We ran HSE06 on Sc2CoRuC4 (scandium cobalt ruthenium carbide) (P-4m2, No. 115) and found that its density of states N(E) averaged over approximately E_F ± 0.4 eV is 0.372 states/eV per atom and its enthalpy of mixing ΔH_mix from the P4/nmm end members ScRuC2 and ScCoC2 is -12.25 meV atom⁻¹. When the intermetallic Sc2PdAg (110) surface (Fm-3m, No. 225) (9.4 Å thick) is calculated with PET-OMAD-S (machine-learned potential), the γ_surf is 1.19 J m⁻². When a slab model of the (110) surface of intermetallic HfPdCu (thickness ≈ 7 Å, Co substituted for the outermost Cu) is calculated with r2SCAN, the computed bandgap energy is 0.00 eV. When the LaYSbO2 (100) surface (I4mm, No. 107) (5.9 Å thick) is calculated with r2SCAN, the work function Φ is 3.04 eV. We ran MS2 on a neutral O vacancy (next to 1 Hf and 2 Sn) in HfSn2GeO8 (P-4m2) (24-atom cell, from the pure elements) (remark: doubtful: it includes the strain energy of another functional's geometry) and found that its formation enthalpy is 4.41 eV. When ordered Sc0.625Al0.375N (R-3m, No. 166) is calculated with SOGGA (remark: doubtful: it includes the strain energy of another functional's geometry), the ΔE_f is -1.73 eV atom⁻¹. When a neutral silver antisite on the silicon site in SrAg2Si2 (strontium silver silicide) (I4/mmm, No. 139) (pure-element reservoirs, 25-atom supercell) is calculated with MACE-MPA-0 (machine-learned potential), the formation enthalpy is 0.60 eV. When an ultrathin sheet of ordered ZrSe0.5Te1.5 (Pm, No. 6) (1-layer-thick film) is calculated with r2SCAN+D3(BJ), the work function Φ is 4.94 eV. We ran PBEsol on MgCu4P2 (magnesium copper phosphide) (P4_2/mnm, No. 136) and found that its density of states N(E) averaged over approximately E_F ± 0.4 eV is 0.172 states/eV per atom, its isotropic shear modulus μ (Hill approximation) is 48.68 GPa, its VRH Young's modulus is 129.2 GPa, its C11 is 195.7 GPa, its C12 is 78.39 GPa and its C13 is 96.15 GPa. When Hg2Zn2S3Se (Cm, No. 8) is calculated with PBEsol, the volume is 22.9 Å³/atom. We ran optB88-vdW on a neutral vacant tungsten site (next to 3 Se and 3 Te) in W2SSe2Te (P3m1, No. 156) (pure-element reservoirs, 24-atom supercell) (remark: doubtful: it includes the strain energy of another functional's geometry) and found that its formation enthalpy is 2.34 eV. When nitrogen replacing oxygen (site 2 of 3) in BaO6Cl2 (Fdd2, No. 43) (1/24 substitution) is calculated with HSE06, the computed maximum bandgap in the neighbourhood of the Fermi energy is 3.968 eV, the computed highest occupied to lowest unoccupied eigenvalue gap is 2.892 eV, the total magnetic moment per cell is 1 Bohr magnetons and the max. atomic spin moment m_s is 0.397 Bohr magnetons. We ran HSE06 on Hg7ZnSe3Te5 (Cm, No. 8) and found that its computed highest occupied to lowest unoccupied eigenvalue gap is 0.034 eV. We ran r2SCAN+SOC on the intermetallic Ta5Mo2 (100) surface (I4/mmm, No. 139) (8.1 Å thick) and found that its density of states N(E) averaged over approximately E_F ± 0.2 eV is 0.888 states/eV per atom. When strontium replacing barium in Ba2NiSbO6 (I4/mmm, No. 139) (1/6 substitution) is calculated with HSE06, the density of states N(E) averaged over approximately E_F ± 0.4 eV is 0.135 states/eV per atom. When a neutral vacant platinum site (next to 1 Au and 11 Pt) in intermetallic Pt8Au (I4/mmm, No. 139) (supercell size: 27 atoms) is calculated with r2SCAN, the average outward movement of the atoms coordinating the defect site is -0.065 Å and the largest atomic shift in the host crystal is 0.103 Å.